{"formula": "Co7Y3Si2", "sg": "C2/m", "case": "Ga-for-Si substitution (Ga_Si), 1 out of 6", "xc": "r2SCAN", "substitution energy [eV]": 0.7}
{"formula": "chalcopyrite SnZnAs2", "case": "Si-for-Zn substitution (Si_Zn), 1 out of 10", "xc": "HSE06", "remark": "doubtful: it includes the strain energy of another functional's geometry", "substitution energy [eV]": 2.6}
{"formula": "ordered GaSe0.5S0.5", "sg": "R3m", "case": "I-for-Se substitution (I_Se), 1 out of 7", "xc": "r2SCAN+D3(BJ)", "substitution energy [eV]": 2.0}
{"formula": "Sn6V6Y", "sg": "P6/mmm", "case": "Bi-for-Sn substitution (Bi_Sn) (6-fold site), 1 out of 18", "xc": "HSE06", "remark": "doubtful: it includes the strain energy of another functional's geometry", "substitution energy [eV]": 0.7}
{"formula": "La6GeSe5", "sg": "C2/m", "case": "S substituting for Se (site 3 of 3), 1 in 15", "xc": "r2SCAN", "substitution energy [eV]": -0.3}
{"formula": "Mo6SnSe8", "sg": "R-3", "case": "As substituting for Sn, 1 in 4", "xc": "MACE-MPA-0 (machine-learned potential)", "substitution energy [eV]": 1.3}
{"formula": "ordered Zr0.5Ti0.5Te2", "sg": "P2/m", "case": "Li-for-Ti substitution (Li_Ti), 1 out of 4", "xc": "HSE06", "remark": "doubtful: it includes the strain energy of another functional's geometry", "substitution energy [eV]": 2.1}
{"formula": "4M-YSeF", "case": "Sb-for-Se substitution (Sb_Se) (site 4 of 4), 1 out of 16", "xc": "SevenNet-l3i5 (machine-learned potential)", "substitution energy [eV]": 2.9}
{"formula": "ordered Cd0.5Hg0.5Te", "sg": "Pm", "case": "In-for-Hg substitution (In_Hg) (site 1 of 3), 1 out of 6", "xc": "r2SCAN", "remark": "doubtful", "substitution energy [eV]": 0.0}
{"formula": "Si4C", "sg": "C2", "case": "As substituting for Si (site 4 of 5), 1 in 32", "xc": "r2SCAN+D4+SOC", "substitution energy [eV]": 1.5}
{"formula": "SnSr2O4", "sg": "Cmce", "case": "Bi-for-Sn substitution (Bi_Sn), 1 out of 4", "xc": "r2SCAN", "substitution energy [eV]": 3.5}
{"formula": "Mg2PdAu4Zn", "sg": "P4/mmm", "case": "Hg substituting for Au, 1 in 16", "xc": "r2SCAN", "substitution energy [eV]": 0.6}
{"formula": "Pd3Ru3Ta2", "sg": "Pmmm", "case": "Zn-for-Pd substitution (Zn_Pd) (next to 2 Pd, 6 Ru and 4 Ta), 1 out of 12", "xc": "PET-OMat-S (machine-learned potential)", "substitution energy [eV]": 0.2}
{"formula": "Ga2CuTa", "sg": "P4/mmm", "case": "Mo-for-Ta substitution (Mo_Ta), 1 out of 8", "xc": "PET-MAD-S 1.6 (machine-learned potential)", "substitution energy [eV]": 0.3}
{"formula": "In2La6NO", "sg": "Fm-3m", "case": "Sn-for-In substitution (Sn_In), 1 out of 8", "xc": "r2SCAN", "remark": "doubtful", "substitution energy [eV]": -0.6}
{"formula": "CrMnYSi2", "sg": "I-4m2", "case": "Lu-for-Y substitution (Lu_Y), 1 out of 5", "xc": "r2SCAN", "remark": "doubtful: it includes the strain energy of another functional's geometry", "substitution energy [eV]": 0.3}
{"formula": "NiLi2O6I", "sg": "R3", "case": "Pt-for-Ni substitution (Pt_Ni), 1 out of 4", "xc": "HSE06", "remark": "doubtful: it includes the strain energy of another functional's geometry", "substitution energy [eV]": -1.1}
{"formula": "Al6CuPt", "sg": "Pmmm", "case": "Cd-for-Al substitution (Cd_Al) (site 1 of 3), 1 out of 24", "xc": "optB88-vdW", "remark": "doubtful: it includes the strain energy of another functional's geometry", "substitution energy [eV]": 0.8}
{"formula": "GaPdY2", "sg": "P4/mmm", "case": "Al-for-Ga substitution (Al_Ga), 1 out of 8", "xc": "HSE06", "substitution energy [eV]": 0.4}
{"formula": "In2PdRh", "sg": "P4/mmm", "case": "Sn-for-In substitution (Sn_In), 1 out of 16", "xc": "PBEsol", "substitution energy [eV]": 0.2}
{"formula": "NbZrHf2S8", "sg": "P3m1", "case": "Br-for-S substitution (Br_S) (site 1 of 8), 1 out of 32", "xc": "HSE06+D3(BJ)", "remark": "doubtful: it includes the strain energy of another functional's geometry", "substitution energy [eV]": 0.5}
{"formula": "Th3P4", "sg": "I-43d", "case": "Si substituting for P, 1 in 16", "xc": "MS2", "remark": "doubtful: it includes the strain energy of another functional's geometry", "substitution energy [eV]": 2.4}
{"formula": "Ba4N2F", "sg": "R-3m", "case": "As-for-N substitution (As_N), 1 out of 8", "xc": "LDA", "remark": "doubtful: it includes the strain energy of another functional's geometry", "substitution energy [eV]": 1.1}
{"formula": "Sn2ZrSe6", "sg": "P-3m1", "case": "Sb-for-Se substitution (Sb_Se) (site 3 of 3), 1 out of 24", "xc": "r2SCAN+D3(BJ)", "substitution energy [eV]": 1.8}